First-principles data

cubic ordered Ga₀.₂₅Al₀.₇₅N (P4̄3m, cubic), carbon atom occupying a nitrogen lattice site, 1-in-16 replacement / DFT-PBE (remark: doubtful: it includes the strain energy of another functional's geometry) / ΔE_sub: 4.55 eV